| Crystal | Symmetry | Case | Theory | Elastic Debye temperature [K] | measured |
|---|---|---|---|---|---|
| Hf₃Co₄Ni₂Si₆ | No. 12 | - | PET-OMat-S (machine-learned potential) | 436.9 | - |
| alpha-Ti | No. 194 | - | PET-OMat-S (machine-learned potential) | 463.9 | Debye temperature 420 K (low-temperature value) |
| Ba₂SrHf₃O₉ | No. 123 | - | r2SCAN | 497.2 | - |
| Y₂O₃ | No. 11 | - | MACE-MPA-0 (machine-learned potential) | 360.2 | Y2O3 (cubic, Ia-3): Debye temperature 465 K (single crystal) |
| In2ClBr | P4/mmm | - | WC | 156.0 | - |
| half-Heusler IrMnSb | - | - | PBE | 248.4 | - |
| wurtzite GaP | No. 186 | - | PBEsol | 431.6 | GaP (zincblende, F-43m): Debye temperature 456 K |
| SrH₂ | No. 62 | fixed BaH₂ cell | vdW-DF-C09 | 292.0 | - |
| In₂AlAs₃ | No. 119 | - | PBEsol | 271.6 | - |
| CaHgC₂O₆ | No. 148 | - | PBEsol | 304.3 | - |
| AlYO₃ | No. 156 | - | PBE | 450.0 | - |
| CdHgZnS₃ | No. 156 | - | PBEsol | 220.0 | - |
| TiSi₃C₄ | No. 115 | - | PBEsol | 788.8 | - |
| YSc2N3 | P-3m1 | - | r2SCAN | 775.9 | - |
| Ga₇BP₈ | No. 6 | - | GFN1-xTB (tight binding) | 403.6 | - |
| NbAs₂ | No. 139 | - | r2SCAN | 440.6 | - |